Calculated properties

Crystal & Space group & Case & Functional & DOS within ~0.4 eV of E$_F$ [states/eV per atom] \\
\hline
MgSc3Ni2 & P4/mmm & Ca substituting for Mg, 11.1% Ca & PBEsol & 0.797 \\